Calculated properties

one-shot HSE06 on r²SCAN+rVV10 orbitals and geometries predicts that an unsupported 8-cation-layer (011) slab cleaved from ferroelectric o-HfO2 (Pca21) (polar axis [001], adsorbed species: NH2⁻ (positive face) and H⁺ (negative face), 1 each per 37 Å²) (remark: not checked against measurements; sensitive to the arrangement of H; the k-mesh can miss a band edge) has an ionisation energy (polarization's positive face) of 6.50 eV, an ionisation energy (polarization's negative face) of 5.54 eV, an electron affinity (polarization's positive face) of 2.20 eV, an electron affinity (polarization's negative face) of 1.23 eV and a theoretical band gap (counting any surface states) of 4.30 eV.
r²SCAN+rVV10 predicts that an m-ZrO2 (-111) slab in vacuum (P21/c, 5 cation layers) (surface peroxide formed by adding 1 O to each face of the 44 Å² cell) (remark: not checked against measurements; the k-mesh can miss a band edge) has an ionisation energy (mean of both faces) of 7.30 eV, an electron affinity (mean of both faces) of 3.16 eV and a theoretical band gap (counting any surface states) of 4.14 eV.